DFT results

amorphous InGaZnO4, Ga atom (bonded to 4 O; to 5 O without the defect; 2.29 Å from the defect) at an O vacancy (charge 0; the missing O was bonded to 1 In and 3 Ga; nearest metals Ga at 1.8 Å, Ga at 2.3 Å, Ga at 2.3 Å, In at 2.4 Å and Ga at 3.6 Å)
functional: DFT-r2SCAN
remark: not checked against measurements; a learned potential made the glass; it may ionize in a larger cell; with the core hole its sign may differ
Ga 1s XPS binding energy shift (initial-state approximation) referenced to the mean of all Ga sites in the defect-free film: 0.32 eV
initial-state gallium 1s core-electron binding energy minus that of the same atom without the defect: 0.24 eV